transition-state theory on optB88-vdW//r²SCAN+rVV10 run on amorphous SiO2 with 4.1 OH per nm², reaction O-H* + MoO2Cl2 → O-MoO2Cl* + HCl at a full inhibitor layer of dichlorodimethylsilane (bound by SiMe2Cl2 + H* → SiC2H6Cl* + HCl; 2.8 per nm²), less one molecule per cell,, 1.45 nm² cell, gas at 10 Pa (remark: not checked against measurements; one patch of a glass that a learned potential made; the slab has a lower form; with estimated vibrations) finished: Arrhenius activation energy Ea with the adsorbed state as initial state, T = 400 °C = 0.91 eV, common logarithm of the forward reaction rate coefficient (per second, from the adsorbed state) at 400 °C = 6.4, log10(k_−1/s⁻¹) for the reverse step at 400 °C = 9.3, log10 of the fraction of impinging molecules that react at 400 °C = -5.5
transition-state theory on r²SCAN+rVV10 run on bare W(110) surface, reaction Mo(NMe2)4 → Mo(NMe2)3* + NMe2* (Mo(NMe2)4 = tetrakis(dimethylamido)molybdenum) at a full inhibitor layer of aniline (bound by aniline → C6H6N* + ½ H2; 2.0 per nm²), less one molecule per cell,, A = 1.48 nm², P = 10 Pa (remark: not checked against measurements; with estimated vibrations) finished: Arrhenius activation energy Ea with the adsorbed state as initial state, T = 250 °C = 0.14 eV, log10 of the pre-exponential factor for the reaction from the adsorbed state in s⁻¹ at 250 °C = 13.1, common logarithm of the forward reaction rate coefficient (per second, from the adsorbed state) at 250 °C = 11.7, log10(k_−1/s⁻¹) for the reverse step at 250 °C = 5.3, log10 of the fraction of impinging molecules that react at 250 °C = 0.0
transition-state theory on HSE06-D3(BJ)//r²SCAN+rVV10 run on β-Si3N4(0001) (surface coverage per nm²: 6.0 Cl, 6.0 NH), reaction Cl* + BuSH → SBu* + HCl (BuSH = butanethiol), A = 1.50 nm², P = 10 Pa (remark: r2SCAN+rVV10 missed its lab check on sticking probabilities) finished: Arrhenius activation energy Ea with the adsorbed state as initial state, T = 250 °C = 1.97 eV, common logarithm of the forward reaction rate coefficient (per second, from the adsorbed state) at 250 °C = -8.1, log10(k_−1/s⁻¹) for the reverse step at 250 °C = -5.2, log10 of the fraction of impinging molecules that react at 250 °C = -21.5
transition-state theory on optB88-vdW//r²SCAN+rVV10 run on amorphous Al2O3 with 7.2 OH per nm², reaction OH* + phenol → OPh* + H2O, 1.11 nm² cell, gas at 10 Pa (remark: r2SCAN+rVV10 missed its lab check on sticking probabilities; includes a surface proton's move; one patch of a glass that a learned potential made; the slab has a lower form) finished: Arrhenius activation energy Ea with the adsorbed state as initial state, T = 250 °C = 0.79 eV, common logarithm of the forward reaction rate coefficient (per second, from the adsorbed state) at 250 °C = 5.0
transition-state theory on ωB97M-V//r²SCAN+rVV10 run on OH-terminated amorphous HfO2 (6.7 OH nm⁻²), reaction O-H* + HfI4 → O-HfI3* + HI at a full inhibitor layer of trimethoxy(propyl)silane (bound by Si(nPr)(OMe)3 + H* → SiC5H13O2* + CH4O; 2.5 per nm²), A = 1.19 nm², P = 10 Pa (remark: not checked against measurements; an unconfirmed saddle; one patch of a glass that a learned potential made; with estimated vibrations) finished: Arrhenius activation energy Ea with the adsorbed state as initial state, T = 250 °C = 0.20 eV, common logarithm of the forward reaction rate coefficient (per second, from the adsorbed state) at 250 °C = 10.3, log10(k_−1/s⁻¹) for the reverse step at 250 °C = 3.6, log10 of the fraction of impinging molecules that react at 250 °C = -2.2
transition-state theory on r²SCAN+rVV10 run on bare Cu(111), reaction HfCl4 → HfCl3* + Cl* at a full inhibitor layer of butylphosphonic acid (bound by BuPO3H2 → PC4H10O3* + ½ H2; 5.4 per nm²), less one molecule per cell,, 1.48 nm² cell, gas at 10 Pa (remark: not checked against measurements; from a constrained structure, not a true saddle; the inhibitors move aside, over an unknown barrier; the reference layer relaxed to a lower form; the top may be a constrained point on the way into the layer; with estimated vibrations) finished: Arrhenius activation energy Ea with the adsorbed state as initial state, T = 250 °C = 0.67 eV, log10 of the pre-exponential factor for the reaction from the adsorbed state in s⁻¹ at 250 °C = 12.1, common logarithm of the forward reaction rate coefficient (per second, from the adsorbed state) at 250 °C = 5.6, log10(k_−1/s⁻¹) for the reverse step at 250 °C = -8.0, log10 of the fraction of impinging molecules that react at 250 °C = -8.8
transition-state theory on rev-vdW-DF2//r²SCAN+rVV10 run on bare Ru(0001), reaction Ru(tmm)(CO)3 → C7H5O3Ru* + H* (by C-H scission; Ru(tmm)(CO)3 = tricarbonyl(trimethylenemethane)ruthenium) at a full inhibitor layer of butanal (bound by butanal → C4H7O* + ½ H2; 3.8 per nm²), 1.57 nm² cell, gas at 10 Pa (remark: not checked against measurements; the inhibitors move aside, over an unknown barrier; with estimated vibrations) finished: Arrhenius activation energy Ea with the adsorbed state as initial state, T = 250 °C = 1.05 eV, common logarithm of the forward reaction rate coefficient (per second, from the adsorbed state) at 250 °C = 2.3, log10(k_−1/s⁻¹) for the reverse step at 250 °C = 6.6, log10 of the fraction of impinging molecules that react at 250 °C = -11.3